Simulation summary

| crystal | space group | system | functional | average volume per atom [Å^3/atom] |
|---|---|---|---|---|
| Ce2AsCl2I | P4mm, #99 | +1% [001] uniaxial strain | PET-OMat-S (machine-learned potential) | 27 |
| TaNb3Mo3Al | R3 | -0.75% biaxial strain in the (11-20) plane | r2SCAN | 17 |